DFT results

Crystal & Space group & System & Theory & Result & measured \\
\hline
Cd$_{2}$PbAs$_{2}$ & P$\bar{3}$m1, no. 164 & - & hybrid DFT (HSE06) & calculated band-gap energy 0.19 eV & - \\
KGaBr$_{4}$ (potassium tetrabromogallate) & I4$_{1}$/a, no. 88 & - & r2SCAN+rVV10 & calculated density 3.64 g/cm³; energy above the convex hull of competing phases 21 meV/atom; cohesive energy of the solid 2.98 eV per atom & - \\
KPt3(CN)7 & C2 & gap: HSE06 & the Bethe-Salpeter equation (on r2SCAN's bands, from HSE06's gap) & first bright exciton energy (based on the HSE06 gap) 3.39 eV & - \\
Ba$_{5}$Ga$_{5}$Bi & P$\bar{6}$m2, no. 187 & - & DFT (r2SCAN) & magnetization M 0.00 μB/atom & - \\
Hf$_{3}$Ir$_{3}$GeSi$_{2}$ & P$\bar{6}$2m, no. 189 & - & anisotropic Eliashberg theory in r2SCAN & anisotropic Eliashberg T$_{c}$ (r2SCAN) 2.3 K & - \\
TlPd2Te2 & I4/mmm & - & DFT-PBE & volume per atom 26.1 Å³ per atom & - \\
ScRhAl5 & P4/mmm & - & DFT (r2SCAN) & bulk modulus B 110 GPa & - \\
SrCu2GeSe4 & Ama2 & - & r2SCAN+rVV10 & calculated density 5.34 g/cm³; energy above the convex hull of competing phases 13 meV/atom; cohesive energy of the solid 3.94 eV per atom & density 5.279 g/cm³ (orthorhombic, single crystal, from X-ray cell) \\